Simulation summary

ordered Hf$_{0.5}$Zr$_{0.5}$O$_{2}$ [Pc] by PBEsol -> static permittivity 24 [lab value: Hf0.5Zr0.5O2 (alloy): static permittivity 61 (10 nm film, 1 kHz, zero bias, oxygen-deficient (0.1 s ozone dose), mixed orthorhombic/tetragonal, small-signal capacitance)]
AlTeAt [P-1] by LDA -> highest zone-centre vibration of the computed cell 374.3 cm⁻¹
RhBiI$_{6}$ [C2] by PET-MAD-S 1.6+D3(BJ) (machine-learned potential) -> lowest optical phonon at the zone centre (negative if imaginary) 23.95 cm⁻¹
SnBa$_{3}$Te$_{4}$ [Pm-3m] by r²SCAN -> mean electron mass 0.16 electron masses
MgCd3SeTe3 [P3m1], +0.75% uniaxial strain along [11-20] by rMS-RPBEl -> energy relative to the unstrained cell 0.082 meV/atom, uniaxial stress, positive in tension 0.259 GPa
monoclinic PbCdCu2S2Se2 [C2] by PET-OMAD-S (machine-learned potential) -> volume 23 Å³ per atom
Be$_{2}$HgSSe$_{2}$ [P3m1] by PET-MAD-S 1.6 (machine-learned potential) -> volume 20 Å³ per atom
Ti$_{2}$HfO [Cmmm] by OFR2 -> volume 14 Å³ per atom
Al$_{6}$PdCa [P4/mmm] by HSE06 (remark: without LO-TO splitting) -> top optical phonon 408 cm⁻¹
ZnW$_{2}$Se$_{4}$ [Fd-3m] by TPSS (remark: doubtful: it includes the strain energy of another functional's geometry) -> energy of formation 0.0 eV per atom
delafossite silver indium oxide, +1.2% [1-100] uniaxial strain by HSE06 -> lowest optical phonon at the zone centre (negative if imaginary) 81.99 cm⁻¹
ordered Sr$_{0.5}$Ca$_{0.5}$N$_{6}$ [F222] by SevenNet-l3i5 (machine-learned potential) -> transverse speed of sound in a polycrystal 2.825 km/s, elastic Debye temperature 385.0 K
Zr$_{3}$GeO$_{8}$ [I-42m], under biaxial strain of +1% in the (110) plane by r²SCAN -> energy relative to the unstrained cell 2.393 meV/atom, mean in-plane stress, positive in tension 3.422 GPa
Pb$_{3}$FeSeTe$_{3}$ [R3m] by SevenNet-l3i5 (machine-learned potential) (remark: not the ground state; without LO-TO splitting) -> top optical phonon 156 cm⁻¹
Cs4Na3LiSe4 [I-42m] by mBJ -> hole mass (harmonic mean over directions) 1.492 m_e
Zn2SiGeSe6 [R3], +1.5% uniaxial strain along [0001], other dimensions held by rVV10 (remark: without LO-TO splitting) -> top optical phonon 318 cm⁻¹
ordered PbSe$_{0.8}$Te$_{0.2}$ [R-3m] by HSE06 -> lowest optical phonon at the zone centre (negative if imaginary) 20.93 cm⁻¹
1T-tin(IV) selenide [P-3m1], sheared by +2.25% between the [11-20] and [0001] axes by LDA (remark: without LO-TO splitting) -> top optical phonon 242 cm⁻¹
ordered In$_{0.2}$Ga$_{0.8}$As$_{0.4}$P$_{0.6}$ [R3m] by GFN1-xTB (tight binding) -> lowest optical phonon at the zone centre (negative if imaginary) 39.02 cm⁻¹
Pt$_{2}$PdSrO$_{6}$ [Cmmm], under biaxial strain of +1.5% in the (100) plane by PBEsol (remark: without LO-TO splitting) -> top optical phonon 659 cm⁻¹
V$_{3}$Se [Pm-3n] by PBEsol+DMFT -> largest lasting moment of a d shell in the paramagnet 0.121 μB, largest instantaneous moment of a d shell 1.852 μB, mass enhancement of the quasiparticles 1.232
Ir$_{4}$LaSr [F-43m] by PBEsol -> lowest optical phonon at the zone centre (negative if imaginary) 66.16 cm⁻¹
ordered GeI$_{0.75}$Br$_{1.25}$ [Cm] by TM -> mean electron mass 0.37 electron masses
ZnZrTi$_{2}$ [P4mm] by r²SCAN -> volume 18 Å³ per atom